Calculated properties

MoP (P63/mmc); DFT-PBEsol; ρ_calc 7.467 g/cm3; average nearest-neighbor distance 2.440 Å; a 3.193 Å; unit-cell edge length c 6.394 Å; average P-site bond length (6 nearest neighbors) 2.440 Å [lab value: MoP (hexagonal, P-6m2): density = 7.34 g/cm³ (298 K)]